Simulation summary

- ordered Si0.5Ge0.5 [P6_3/mmc]: DFT (PBEsol) a-axis lattice constant 3.925 Å, cell parameter along the c axis 12.83 Å
- ordered Ge0.25Si0.75 [R3m], (0001) biaxial strain ε = +1.5% (a {111} plane of the underlying cubic structure): DFT (PBE) a-axis lattice constant 3.978 Å, cell parameter along the c axis 19.03 Å
- Ga2AlIn3P4As2 [Cm]: PBE+D3(BJ) (remark: doubtful: it includes the strain energy of another functional's geometry) enthalpy of formation -0.3 eV per atom
- Ru2Al3 [I4/mmm], Zn substituting for Al (next to 9 Al and 5 Ru), 1 in 15: PET-OMat-S (machine-learned potential) substitution energy 1.3 eV
- ordered Ga0.8Al0.2As [Imm2], (100) surface, d_slab = 6.0 Å: HSE06@PBE CBM depth below vacuum 4.6 eV
- chalcopyrite CuInS2 [I-42d], (110) surface, d_slab = 9.9 Å: DFT (PBEsol) computed smallest direct gap 0.571 eV [measured: bulk CuInS2 (I-42d): band gap = 1.57 eV]
- HfPtSi2 [Pmc2_1], (010) surface, d_slab = 6.8 Å: DFT (r2SCAN) DOS within ~0.2 eV of E_F 0.631 states/eV per atom
- ordered Hf0.5Ti0.5Si [R-3m]: DFT (PBE) DOS within ~0.4 eV of E_F 0.254 states/eV per atom